First-principles data

| compound | space group | theory | formation energy per atom [eV per atom] |
|---|---|---|---|
| K3PH6 | Cmc21 | r2SCAN | -0.22 |
| ordered Sr0.5Ca0.5YS2 | #10 | r2SCAN | -2.33 |
| Ga4ZnSc5 | #123 | r2SCAN | -0.60 |
| Rh3Tl2NaF12 | #166 | r2SCAN | -1.99 |
| UAg2Cs2S4 | #12 | r2SCAN+rVV10 | -1.25 |
| In3Si23 | #223 | r2SCAN | 0.13 |
| KCu2NbS4 | Ama2 | r2SCAN | -1.00 |
| Cr5Sb4 | I4/m | r2SCAN | -0.01 |